Simulation summary

formula & symmetry & case & functional & remark & result \\
\hline
orthorhombic Cd$_2$MgO$_3$ & Imm2 & - & r²SCAN+rVV10 & - & shear modulus 23 GPa; Young's modulus 65 GPa \\
hexagonal Ni$_3$N & P6$_3$22 & - & DFT-r2SCAN & - & mean atomic volume 9.6 Å^3/atom \\
monoclinic GaCoFe$_3$ & Cm & (010) facet & DFT-r2SCAN & - & E$_{surf}$ 2.07 J m⁻² \\
K2Mg3SiP4 & C222 & - & the RPA on the volume (on r²SCAN's orbitals) & - & V$_0$ (RPA) 23.76 Å^3/atom \\
monoclinic Ca$_2$Si$_5$N$_8$ & Cc & - & the RPA on formation and cohesion (on r²SCAN's orbitals) & - & cohesive energy in the random-phase approximation 5.55 eV atom⁻¹; formation energy in the random phase approximation -1.31 eV atom⁻¹ \\
tetragonal Ir$_2$Ti$_2$La & I4/mmm & - & DFT-r2SCAN & - & shear modulus 32 GPa; Young's modulus 89 GPa \\
B4COCl6 & Pnma & - & rev-vdW-DF2 & - & ρ 1.81 g/cm^3; energy above the convex hull of competing phases 324 meV/atom \\
Li2MnF5 & C2/c & - & r²SCAN+U & - & E$_{form}$ -3.00 eV atom⁻¹ \\
tetragonal GaCo$_4$Fe$_3$ & P4/mmm & (112) facet & DFT-r2SCAN & - & E$_{surf}$ 2.51 J m⁻² \\
tetragonal Ta$_5$Sr$_2$O$_9$ & P4/mmm & - & the RPA on formation and cohesion (on r²SCAN's orbitals) & - & cohesive energy in the random-phase approximation 6.85 eV atom⁻¹; formation energy in the random phase approximation -2.76 eV atom⁻¹ \\
NiHo2Si & No. 11 & - & DFT-r2SCAN & 4f moments left out & magnetic moment per atom 0.00 μB per atom \\
TiMoAs2 & Pmc21 & - & DFT-r2SCAN & - & ρ 7.30 g/cm^3; energy above the convex hull of competing phases 25 meV/atom; cohesive energy (E$_{coh}$) 4.67 eV atom⁻¹; N(E$_F$) 0.36 per eV per atom \\
orthorhombic Al$_4$CuMn$_3$ & Pmmm & (001) facet & DFT-r2SCAN & - & E$_{surf}$ 1.68 J m⁻² \\
rhombohedral Ti$_3$ON & R3c & - & DFT-r2SCAN & - & theoretical band gap E$_g$ 0.00 eV \\
tetragonal SnMgLi$_2$Se$_4$ & I$\bar{4}$ & - & a fit to the RPA's screening (on r²SCAN's bands) & - & inverse screening length 1.13 Å⁻¹ \\
triclinic RuSi$_4$P$_4$ & P1 & light: lamp, lifetime: 1, gap: HSE06, bands: semilocal, shift: -0.32 & a photovoltaic cell's simulation (drift-diffusion from r²SCAN+rVV10 and HSE06, with an input set by hand) & with an input set by hand & η$_{cell}$ under lamp irradiation 9.8 %; open-circuit voltage (V$_{OC}$) under the lamp 0.82 V; short-circuit photocurrent normalised to incident optical power from the lamp 155 mA/W; FF under lamp light 77 % \\